First-principles data

HSE06 ΔSCF on r2SCAN+rVV10 geometries run on low-cristobalite SiO2 (101) facet terminated by single silanols at 4.9/nm², O atom (in C4H10AlO3; bonded to O and C; accepting an H bond from O) of the adsorbed product of the step O-AlEt2* + O3 → O-AlEt(CH2CH2-OOOH)* (earlier: AlEt3 monomer binds at O-H and loses Et as C2H6), coverage 0.61 per nm² (remark: its lab check passed, but had no case like this; the product may have lower forms; less sure, as electrons probably drifted into a level that the hole pulls down) finished: core-level O 1s binding energy (from the vacuum level of the adsorbate-free surface, calibrated to one measured line) = 539.00 eV, core-level O 1s binding-energy shift (relative to the substrate's own line) = 1.05 eV
r2SCAN ΔSCF on r2SCAN+rVV10 geometries run on clean (-111) face of HfO2 in the monoclinic phase, surface O atom (bonded to 2 Hf, and to Zr of the adsorbate; 0.1 Å above the adsorbate-free surface's top heavy atom) beside intact adsorbed Zr(NMe2)4, coverage 0.76 per nm² (remark: its lab check passed, but had no case like this) finished: core-level O 1s binding energy (from the vacuum level of the adsorbate-free surface, calibrated to one measured line) = 534.78 eV, core-level O 1s binding-energy shift (relative to the substrate's own line) = -0.71 eV, initial-state part of the O 1s shift (relative to the substrate's own line) = -0.68 eV, final-state (screening) part of the O 1s shift (relative to the substrate's own line) = -0.03 eV
r2SCAN ΔSCF on r2SCAN+rVV10 geometries run on hydroxylated α-Al2O3(0001) substrate with 5.1 × 10¹⁴ terminal and 5.1 × 10¹⁴ bridging OH groups per cm², surface O atom (bonded to 2 H and Al; donating 2 H bonds to O; 0.3 Å below the adsorbate-free surface's top heavy atom) beside intact adsorbed acetylacetone (enol), coverage 0.73 per nm² (remark: a bond of the surface opens) finished: core-level O 1s binding energy (from the vacuum level of the adsorbate-free surface, calibrated to one measured line) = 539.23 eV, core-level O 1s binding-energy shift (relative to the substrate's own line) = 2.71 eV, initial-state part of the O 1s shift (relative to the substrate's own line) = 1.65 eV, final-state (screening) part of the O 1s shift (relative to the substrate's own line) = 1.06 eV